First-principles data

| formula | space group | theory | formation energy per atom [eV atom⁻¹] |
|---|---|---|---|
| Ca$_{3}$Zn$_{3}$BiP$_{2}$H$_{3}$ | R3, No. 146 | PBEsol+D3 | -0.6 |